DFT results

According to r2SCAN meta-GGA, Sr2MgIn7 (P-4m2) has a formation energy from the elements of -0.4 eV/atom.
At the r2SCAN meta-GGA level, Ni₁₀SrP₆ (Pnma) shows a formation energy from the elements of -0.7 eV/atom.
According to r2SCAN+rVV10, C₂H₃N₃O₄SZn (P1̄) has a formation energy from the elements of -0.7 eV/atom.
At the r2SCAN meta-GGA level, Cu₂PtPd₆ (P4₂/mnm) shows a formation energy from the elements of -0.1 eV/atom.
According to r2SCAN meta-GGA, Hf4C2As (Cmcm) has a formation energy from the elements of -1.0 eV/atom.
At the r2SCAN+rVV10 level, AuAgTe (C2/m) shows a formation energy from the elements of -0.1 eV/atom.
At the r2SCAN+rVV10 level, Th(NO₃)₂(OH)₂·2H₂O (C2/c) shows a formation energy from the elements of -1.3 eV/atom.
According to r2SCAN meta-GGA, Sn₃Ba₂Sb (Fmmm) has a formation energy from the elements of -0.7 eV/atom.
At the r2SCAN meta-GGA level, Cu₅RhMg₆ (Cmmm) shows a formation energy from the elements of -0.1 eV/atom.
At the r2SCAN+rVV10 level, TiAgCsTe₃ (P2₁/m) shows a formation energy from the elements of -0.8 eV/atom.
At the r2SCAN meta-GGA level, CuCoLaGe₂ (I4̄m2) shows a formation energy from the elements of -0.5 eV/atom.
At the r2SCAN meta-GGA level, YRuRhB2 (I-4m2) shows a formation energy from the elements of -0.7 eV/atom.